Calculated properties

BaCuSi (P2$_{1}$3) by r2SCAN meta-GGA -> lowest plasma energy E$_{p}$ over electric-field directions 2.07 eV, fraction of incident solar radiation absorbed by a flat surface 52 %, Q$_{LSP}$ (−ε′/ε″) at 555 nm 0.00, reflectivity R(λ = 555 nm) 51 %, visible light transmittance of a film 10 nm thick 24 %, reflectivity difference ΔR between polarisations at λ = 555 nm 0 points
ThCl2 (P-3m1) by r2SCAN meta-GGA -> lowest plasma energy E$_{p}$ over electric-field directions 0.32 eV, fraction of incident solar radiation absorbed by a flat surface 50 %, Q$_{LSP}$ (−ε′/ε″) at 633 nm 1.11, reflectivity R(λ = 633 nm) 61 %, visible light transmittance of a film 10 nm thick 84 %
RhPd$_{4}$InSe (P4/mmm), wavelength: 633, thickness: 10 by DFT (PBEsol) -> lowest plasma energy E$_{p}$ over electric-field directions 2.21 eV, reflectivity R(λ = 633 nm) 65 %, Q$_{LSP}$ (−ε′/ε″) at 633 nm 0.53, lightness L* 81, a* value 3, CIELAB b* 2
BaCu$_{2}$As$_{2}$ (I4/mmm) by r2SCAN meta-GGA -> lowest plasma energy E$_{p}$ over electric-field directions 3.37 eV, fraction of incident solar radiation absorbed by a flat surface 49 %, Q$_{LSP}$ (−ε′/ε″) at 555 nm 0.00, reflectivity R(λ = 555 nm) 34 %, visible light transmittance of a film 10 nm thick 62 %, reflectivity difference ΔR between polarisations at λ = 555 nm 45 points
Li$_{2}$PdGa (F$\bar{4}$3m), wavelength: 633, thickness: 10 by DFT (PBEsol) -> lowest plasma energy E$_{p}$ over electric-field directions 7.47 eV, middle principal plasma frequency normalised by the highest 1, reflectivity R(λ = 633 nm) 87 %, Q$_{LSP}$ (−ε′/ε″) at 633 nm 3.52, lightness L* 92, a* value -5
NbPdZn$_{2}$ (Fm$\bar{3}$m), wavelength: 633, thickness: 10 by r2SCAN meta-GGA -> lowest plasma energy E$_{p}$ over electric-field directions 3.53 eV, reflectivity R(λ = 633 nm) 53 %, Q$_{LSP}$ (−ε′/ε″) at 633 nm 0.00, lightness L* 78, a* value -3, CIELAB b* 10
SrCuSi (P$\bar{6}$m2), wavelength: 555, thickness: 10 by DFT (PBEsol) -> lowest plasma energy E$_{p}$ over electric-field directions 1.81 eV, middle principal plasma frequency normalised by the highest 1, photon-energy span of the optically clear window above the lowest-lying plasmon mode 0.00 eV, reflectivity R(λ = 555 nm) 69 %, Q$_{LSP}$ (−ε′/ε″) at 555 nm 0.78, lightness L* 86
KThSe$_{4}$ (Cmmm), wavelength: 633, thickness: 10 by DFT (PBEsol) -> lowest plasma energy E$_{p}$ over electric-field directions 0.04 eV, reflectivity R(λ = 633 nm) 45 %, Q$_{LSP}$ (−ε′/ε″) at 633 nm 0.00, lightness L* 70, a* value 0.00, CIELAB b* 10